Simulation summary

Formula & System & Functional & Remark & Result \\
\hline
bare Mo(110) surface & bis(ethylcyclopentadienyl)ruthenium adsorbed on a full inhibitor layer of butanethiol (bound by BuSH → C4H9S* + ½ H2; 5.9 per nm²), less one molecule per cell,, supercell area of 1.54 nm² & transition-state theory on r²SCAN+rVV10 & not checked against measurements; with estimated vibrations & Arrhenius activation energy of molecular desorption (250 °C) 0.57 eV; log10 of the prefactor of molecular desorption in s⁻¹ (250 °C) 18.2; log10 of the rate constant of molecular desorption in s⁻¹ (150 °C) 11.4; log10 of the rate constant of molecular desorption in s⁻¹ (250 °C) 12.7 \\
4H-SiC(0001), with one H on each top Si atom, after adsorbing 3.1 HF per nm² & reaction HF(g) → HF(surface, split or whole), 0.98 nm² cell & r²SCAN+rVV10 & this method missed its lab check on metals; a rebuilt layer, which a real surface needn't reach; on the hexagonally stacked one of this polytype's two terraces & mean reaction energy (from zero up to this coverage) -1.04 eV; mean reaction energy (from 2.0 per nm² up to this coverage) -1.13 eV \\
zinc blende AlN co-doped with 16.7% Ca and 16.7% Hf on the cation sites & zero pressure, one Al₃₂Ca₈Hf₈N₄₈ SQS & PBEsol & not checked against measurements & lattice constant a 4.600 Å \\
otherwise H-terminated Si(001)-2×1 & band of the umbrella of CH3 bonded to Si (one mode per cell) at the reacting site after the step SiH3CH3(g) → SiH2CH3* + H* (at the two atoms of one dimer (bare Ge and bare Ge)), simulation cell of 2.4 nm² & PBEsol & the product may have lower forms & harmonic wavenumber 1205 cm-1 \\
short-circuited CoAl(110)/HfO₂(001)/CoAl(110) capacitor with a ferroelectric Pca2_1 film & 8 cation layers thick, CsCl-type CoAl strained to match the film, abrupt interfaces, single domain, polarization referenced to cubic fluorite & PBEsol on r²SCAN+rVV10 geometries & not checked against measurements; the electrode is strained by up to 7.3% & out-of-plane electric field in the film (negative if it opposes the polarization) 4.7 MV/cm \\
gaseous TaCl2(OH) & name: dichloro(hydroxo)tantalum & ωB97M-V without VV10//ωB97X-D3(BJ) & not checked against measurements; a ground state's spin is unsure; spin-contaminated & mean static electronic polarizability 11.9 Å³ \\
Ru adatom on bare ZrN(100) & - & rev-vdW-DF2 & the same calculation in r2SCAN+rVV10 missed its lab check on barriers; the program warned about an electronic state & hopping diffusion barrier in the easiest direction 1.190 eV \\
aqueous cleavage of the Si-O bond of SiF3-OSi(CH3)3 (a cluster model of a silylated oxide or low-k film) by acid hydrolysis with H3O⁺ & associative pathway, 3 additional explicit waters, etchant concentration 1 mol/L & ωB97M-V/SMD//B3LYP-D4 & this method missed its lab check; a structure keeps a stray imaginary mode & Gibbs energy of the third intermediate relative to the separated reactants (adduct, 25 °C) 54.7 kJ/mol \\
gas-phase dissociative electron attachment e⁻ + InMe3(OH2) → InMe3⁻ + H2O & - & CCSD(T)//ωB97X-D3(BJ) & not checked against measurements & thermochemical threshold energy at 0 K 0.12 eV \\
Sr-Ge co-doped wurtzite AlN with 8.33% Sr and 8.33% Ge on the cation sites & zero pressure, one Al₄₀Sr₄Ge₄N₄₈ SQS & LDA & the same calculation in r2SCAN+rVV10 missed its lab check & electromechanical coupling kt² 6.1 % \\
α-cristobalite SiO2(101) with 4.9 single silanols per nm² & band of the C-C stretch of CH bonded to two C (mixed with the skeletal bend at CH bonded to two C; bend of CH bonded to two C; the 4th highest in wavenumber of 4 such; one mode per cell) at the reacting site after the step O-H* + SiPh(OMe)3 → O-SiPh(OMe)2* + MeOH, 1.6 nm² cell & PBEsol & the product may have lower forms & mean length of the stretching bonds 1.395 Å \\
near-interface Si dangling bond with two C and one N back-bonds at nitrided SiO₂ on 4H-SiC(11-20) & 0.6 Å into the 4H-SiC from interface 1, total charge 0, reaction: Si-H → bare Si + H on a nearby anion & RPBE + transition-state theory with a kT/h prefactor & one path at one site in one model; the products have a lower arrangement; the same calculation in HSE06 missed its lab check & log10 of the zero-point-corrected reverse rate per second (at 125 °C) 7.4; log10 of the zero-point-corrected reverse rate per second (at 400 °C) 9.9 \\
model native oxide of Cu: Cu₂O(100), bridging OH coverage 5.6 per nm² & reaction O-H* + HfCpCl3 → O-HfCl3* + CpH (HfCpCl3 = trichloro(cyclopentadienyl)hafnium), supercell area of 1.43 nm² & r²SCAN+rVV10 & this method missed its lab check on barriers; includes a rearrangement of the surface & activation barrier (from the adsorbed state) 1.04 eV \\
gaseous InMe2F & name: fluorodimethylindium & binary-encounter-Bethe (BEB) theory on Hartree-Fock orbitals with an ωB97M-V threshold & not checked against measurements & total electron-impact ionization cross section at 12 eV 0.263 Å²; total electron-impact ionization cross section at 15 eV 0.845 Å²; total electron-impact ionization cross section at 20 eV 3.03 Å²; total electron-impact ionization cross section at 30 eV 6.21 Å²; total electron-impact ionization cross section at 50 eV 9.35 Å²; total electron-impact ionization cross section at 70 eV 10.3 Å² \\
Pt(CH₂)(CH₃)* decomposition to Pt(CH₃)* + CH₂* on an Si-terminated PtSi(011) slab with axes labelled so that b < a < c & - & harmonic transition-state theory on RPBE//rev-vdW-DF2 & - & log10 of the forward rate constant in s⁻¹ (200 °C) 8.4; log10 of the forward rate constant in s⁻¹ (300 °C) 9.2; log10 of the forward rate constant in s⁻¹ (400 °C) 9.7; log10 of the backward rate constant in s⁻¹ (300 °C, per site at unit coverages) 9.1 \\
gaseous ZnCl(NSi2H6) & name: chloro(disilylamido)zinc & binary-encounter-Bethe (BEB) theory on Hartree-Fock orbitals with an ωB97M-V threshold & not checked against measurements & peak total electron-impact ionization cross section 15.1 Å²; electron energy at the peak of the ionization cross section 72 eV \\